## ordered Sc0.75Al0.25N [Pm-3m]
r2SCAN+rVV10 results
formation energy referenced to the Fm-3m phases of ScN and AlN: 145.7 meV/atom

## ordered Sc0.25Al0.75N [Pm-3m]
r2SCAN+rVV10 results
formation energy referenced to the Fm-3m phases of ScN and AlN: 192.7 meV/atom